At the PBEsol ΔSCF on r2SCAN+rVV10 geometries level, an O atom (in C9H17HfN2O3; bonded to 2 O) of the adsorbed product of the step O-Hf(C5H5)(NMe2)2* + O3 → O-Hf(C5H5)(NMe2)(NMeCH2-OOOH)* (earlier: HfCp(NMe2)3 binds at O-H and loses NMe2 as HNMe2) on (-111)-oriented monoclinic HfO2 after surface hydroxylation (2.3 × 10¹⁴ terminal and 2.3 × 10¹⁴ bridging OH groups/cm²) (adsorbate coverage of 0.76 per nm²) (remark: its lab check passed, but had no case like this; the product may have lower forms; less sure, as electrons probably drifted into a level that the hole pulls down) shows an O 1s BE (vs. E_vac of the adsorbate-free surface, one-point calibration to experiment) of 539.88 eV and a ΔBE(O 1s) vs. the substrate peak of 4.54 eV.

At the PBEsol ΔSCF on r2SCAN+rVV10 geometries level, a surface O atom (bonded to Si, and to Si of the adsorbate; 0.4 Å below the adsorbate-free surface's top heavy atom) beside the adsorbed product of the step O-SiCl3* + H2O → O-SiCl2(OH)* + HCl (earlier: SiCl4 binds at O-H and loses Cl as HCl) on α-cristobalite SiO2 (101) with silanol number α_OH = 4.9 nm⁻² (single silanols) (adsorbate coverage of 0.61 per nm²) (remark: its lab check passed, but had no case like this; the product may have lower forms) shows an O 1s BE (vs. E_vac of the adsorbate-free surface, one-point calibration to experiment) of 538.14 eV and a ΔBE(O 1s) vs. the substrate peak of 0.20 eV.

According to PBEsol ΔSCF on r2SCAN+rVV10 geometries, a surface O atom (bonded to 3 Al, and to Al of the adsorbate; level with the adsorbate-free surface's top heavy atom; one of 3 alike) beside reacted AlMe3 (split into CH3Al (on O) and 2 × CH3 (on Al)) on clean (0001) face of Al2O3 in the alpha phase (adsorbate coverage of 0.73 per nm²) (remark: its lab check passed, but had no case like this; other products may be lower) has an O 1s BE (vs. E_vac of the adsorbate-free surface, one-point calibration to experiment) of 536.18 eV and a ΔBE(O 1s) vs. the substrate peak of 0.72 eV.